First-principles data

Q: What does HSE06 give for a film, in (112̄0) orientation, of SrIrNiZn (around 8 Å in thickness)?
A: The computed electronic band gap is 0.00 eV.